DFT results

crystal	space group	case	method	remark	result
free-standing (100) slab of polar orthorhombic (Pca21) HfO₂ with 4 cation layers	-	polar axis c, in-plane lattice relaxed, with areas as cut, bare	r²SCAN+rVV10	not checked against measurements; the film left that phase as it relaxed, and what it became depends on the search; the k-mesh can miss a band edge	ionisation energy (mean of both faces) 8.57 eV; electron affinity χ (two-surface average) 3.77 eV; calculated VBM–CBM gap (counting any surface states) 4.8 eV
hafnium germanide (Hf₅Ge₃)	#193	r2SCAN structure	HSE06	-	Fermi velocity averaged over the Fermi surface 5.29 ×10⁵ m/s
amorphous Ga-Zn oxide (Ga:Zn = 1:2)	-	hydroxyl's O at interstitial H (charge +1)	HSE06 ΔSCF on r²SCAN geometries	a learned potential made the glass; without the cell's charged background, about 0.2 eV higher per unit of positive charge; most sites include a lasting rearrangement of the glass	mean shift in O 1s core-electron binding energy (ΔCEBE) across 8 sites, measured from the oxygen average in the defect-free film 1.52 eV; lowest O 1s core-level shift among 8 sites, relative to the mean O 1s binding energy of the defect-free film 0.56 eV; shift in O 1s core-electron binding energy (ΔCEBE) from the O average of the film without defects, maximum of 8 sites 2.43 eV
the gas-phase dissociative ionization e⁻ + GaMe2Br → GaMe2⁺ + Br + 2 e⁻	-	-	B2GP-PLYP-D3(BJ)//ωB97X-D3(BJ)	not checked against measurements	0 K thermochemical limit for the reaction 10.01 eV
Mo_4 cluster on an h-BN monolayer	-	unreacted with the surface	r²SCAN+rVV10	this method missed its lab check; the flat form isn't level	energy of the heaped or upright form less the flat-lying form -0.43 eV
dried amorphous SiO2, with strained, exposed Si and 1.4 free OH per nm²	-	Co atom (in C7H5CoO2; bonded to 7 C, and to Si of the surface) of reacted CoCp(CO)2 (inserted into a surface Si-O bond), coverage 0.69 per nm²	r²SCAN ΔSCF on r²SCAN+rVV10 geometries	not checked against measurements; one small patch, and a learned potential made the glass; the surface is metastable, as it has a lower form; other products may be lower; less sure for a transition metal in a compound	core-level Co 2p3/2 binding-energy shift (relative to Co bonded to 7 C in gaseous CoCp(CO)2) 0.53 eV; initial-state part of the Co 2p3/2 shift (relative to Co bonded to 7 C in gaseous CoCp(CO)2) 1.52 eV; final-state (screening) part of the Co 2p3/2 shift (relative to Co bonded to 7 C in gaseous CoCp(CO)2) -0.99 eV
bimolecular gas-phase exchange PtCl₂(CO)₂ + Si₂H₆ → PtHCl(CO)₂ + SiH₃SiH₂Cl	-	-	PW6B95-D3(BJ)//ωB97X-D3(BJ)	not checked against measurements	enthalpy change of the reaction at 298 K -60.4 kJ/mol
an O vacancy holding one H in amorphous In-Zn oxide (In:Zn = 1:5)	-	-	HSE06 (relaxed in HSE06)	a learned potential made the glass; not checked against measurements; leaves out levels buried in the valence band; some of its traps are shallow in r2SCAN, and may ionise in a larger cell	standard deviation over sites of the occupied Kohn-Sham defect level, charge -1 0.28 eV
an isolated pair of neutral He and Ca atoms	-	lowest electronic state found, spin-unrestricted	scalar-relativistic ωB97M-V	unlike r2SCAN's	net number of unpaired electrons at 0.5 Å 0.00
Ni–Os pair (neutral atoms, isolated)	-	lowest electronic state found, head-on collision, by centre-of-mass energy	scalar-relativistic ωB97M-V	not checked against measurements; lacks spin-orbit coupling, which matters here	apsis of the collision at 1 eV 1.778 Å; apsis of the collision at 3 eV 1.682 Å; apsis of the collision at 10 eV 1.510 Å; apsis of the collision at 30 eV 1.303 Å; apsis of the collision at 100 eV 1.068 Å
N₂O adsorbed on the bare (111) facet of Cu	-	coverage 1.14 per nm², reacted: split into N2 (on Cu) and O (on Cu), 1 N-O bond opened	rev-vdW-DF2	the same calculation in r2SCAN+rVV10 missed its lab check; other products may be lower	ΔE_ads, reactive, from the gas phase (exothermic < 0) -2.16 eV
F–Fe pair (neutral atoms, isolated)	-	lowest electronic state found, relative to the separate atoms	scalar-relativistic MP2	not checked against measurements	energy relative to the separated atoms at R = 0.4 Å 941.4 eV; energy relative to the separated atoms at R = 0.45 Å 652.1 eV; energy relative to the separated atoms at R = 0.5 Å 458.1 eV; energy relative to the separated atoms at R = 0.6 Å 238.4 eV; energy relative to the separated atoms at R = 0.7 Å 133.5 eV; energy relative to the separated atoms at R = 0.8 Å 79.05 eV
gas-phase ion-pair formation e⁻ + RuCpCl(CO) → RuCl(CO)⁻ + Cp⁺ + e⁻	-	-	B2GP-PLYP-D3(BJ)//ωB97X-D3(BJ)	not checked against measurements	0 K thermochemical limit for the reaction 9.94 eV
H-passivated 4H-SiC(000-1) surface with bilayer steps	-	reaction Cl(g) + H* → HCl(g) (abstraction by a radical) at a surface Si atom at a step's edge, 2.62 nm² cell	HSE06-D3(BJ)//r²SCAN+rVV10	r2SCAN+rVV10 missed its lab check on barriers; a barrierless path may exist; a carrier lies partly on the slab's underside; no saddle was found; the surface has already gained unpaired spins	forward reaction barrier from the adsorbed state 0.56 eV
free-standing (112) slab of tetragonal (P42/nmc) ZrO₂ with 8 cation layers	-	indexed on a 3.6 × 3.6 × 5.2 Å cell, with 1 HF taken up on each face per 37 Å² cell	r²SCAN+rVV10	not checked against measurements; it may have no barrier to the lower form; only metastable	effective coordination number (ECoN) of cation layer 1, counted from the surface (average of the two surfaces) 5.6; effective coordination number (ECoN) of cation layer 2, counted from the surface (average of the two surfaces) 6.1; effective coordination number (ECoN) of cation layer 3, counted from the surface (average of the two surfaces) 7.1; effective coordination number (ECoN) of cation layer 4, counted from the surface (average of the two surfaces) 6.5
amorphous form of InGaZnO₄	-	H atom (no metal; nearest O at 1.99 and 2.55 Å; H at 0.774 Å) at an O vacancy holding two H (charge +1; as H2; the missing O was bonded to 2 In and 1 Ga; nearest metals In at 2.1 Å, Ga at 2.3 Å, In at 3.0 Å, Ga at 3.7 Å and Ga at 3.8 Å)	HSE06 on r²SCAN geometries	a learned potential made the glass; it may ionize in a larger cell; this form is never the stable one in HSE06	s-like net spin within the atom's PAW radius 0.024 electrons
loss of one H atom from adsorbed CH₂NH₂ to the Hf/N-terminated HfN(100) surface, leaving CH₂NH* and H*	-	-	r²SCAN+rVV10//rev-vdW-DF2	not checked against measurements; the program warned about an electronic state	surface reaction energy ΔE, each adsorbate in its own cell -0.33 eV
bare W(110)	-	reaction HfCp(NMe2)3 → C11H22HfN3* + H* (by C-H scission; HfCp(NMe2)3 = (cyclopentadienyl)tris(dimethylamido)hafnium) at a full inhibitor layer of butanoic acid (bound by nPrCOOH → C4H7O* + O* + ½ H2; 4.0 per nm²), 1.48 nm² cell	rev-vdW-DF2//r²SCAN+rVV10	not checked against measurements; a product has no bond to the surface, and might desorb	reaction energy to the adsorbed products, relative to the separated reactants -0.24 eV
amorphous Al2O3 with 7.2 OH per nm²	-	tricarbonyl(cycloheptatriene)molybdenum adsorbed on a full inhibitor layer of acetic acid (bound by AcOH + OH* → C2H3O2* + H2O; 5.4 per nm²), 1.11 nm² cell, gas at 10 Pa	transition-state theory on r²SCAN+rVV10	not checked against measurements; one patch of a glass that a learned potential made; the reference layer relaxed to a lower form; the slab has a lower form; with estimated vibrations	lg θeq for molecular adsorption at 250 °C, with no reactions considered -7.8
hafnium at the coincidence-lattice interface of copper (111) with the nitrogen-terminated (111) face of TiN	-	one solute atom per 0.66 nm², matched at 4:3 surface cells, rotated by 30°, TiN strained by -2.4% and -2.4%	r²SCAN	not checked against measurements; an idealized interface, with no sites tried inside the TiN; the two sides sheared, so it depends on the coverage	segregation energy at the most stable site, relative to a substitutional site in bulk Cu (negative = favorable segregation) -2.66 eV
single Pd adatom on free-standing monolayer h-BN with a six-atom ring vacancy	-	where it lands	r²SCAN+rVV10	this method missed its lab check	perpendicular distance from the mid-plane of the sheet 0.01 Å
gaseous isopropylamine (iPrNH2)	-	C atom (bonded to 3 H and C; one of 2 alike), isolated molecule	HSE06 ΔSCF on r²SCAN+rVV10 geometries	-	C 1s XPS binding energy on the vacuum scale with single-line experimental calibration 290.46 eV; XPS chemical shift of C 1s vs. C bonded to 4 H in CH₄(g) -0.38 eV
MoBr(CO)₃(g) dissociating to MoBr(CO)₂(g) and CO(g)	-	-	PBE0-D3(BJ)//ωB97X-D3(BJ)	not checked against measurements; a ground state's spin is unsure	bond dissociation energy D_0 2.00 eV
amorphous Si₃N₄ film surface with NH₂ and NH site densities of 4.3 and 4.3 nm⁻², respectively	-	reaction N-H* + Ru(tmm)(CO)3 → N-Ru(CO)3(tmm·H)* (Ru(tmm)(CO)3 = tricarbonyl(trimethylenemethane)ruthenium) at a full inhibitor layer of methanesulfonic acid (bound by MeSO3H + NH2* → CH3SO3* + NH3; 3.4 per nm²), less one molecule per cell,, 1.16 nm² cell, gas at 10 Pa	transition-state theory on HSE06-D3(BJ)//r²SCAN+rVV10	not checked against measurements; its edge-sharing tetrahedra may be unusually reactive; one patch of a glass that a learned potential made; the product can fall back, so it assumes a further step that takes 1 s; the slab has a lower form; with estimated vibrations	log10(net TOF / s⁻¹) at 150 °C, without competing reactions -21.9; log10(net TOF / s⁻¹) at 250 °C, without competing reactions -20.3; log10(net TOF / s⁻¹) at 350 °C, without competing reactions -19.2